First-principles data

compound, symmetry, functional, result
SnS, "R3m, no. 160", r2SCAN+rVV10, E(VB) − E(VB−1) 2.85 eV
KLiN2H4S2O6, P21, r2SCAN, elastic constant C44 16.0 GPa; elastic constant C55 14.2 GPa; elastic constant C66 14.7 GPa; elastic constant C15 1.7 GPa; elastic constant C25 1.0 GPa; elastic constant C35 0.0 GPa